{"compound": "VNi15Ge4", "space_group": "P4/mmm", "method": "DFT (r2SCAN)", "abs. cross section per particle volume (small sphere in water, 400–700 nm) [μm²/μm³]": 14, "abs. cross section per particle volume (small sphere in water, 700–1350 nm) [μm²/μm³]": 2.3}
{"compound": "Nb14MoZn", "space_group": "P4/mmm", "method": "DFT (r2SCAN)", "abs. cross section per particle volume (small sphere in water, 400–700 nm) [μm²/μm³]": 13, "abs. cross section per particle volume (small sphere in water, 700–1350 nm) [μm²/μm³]": 3.0}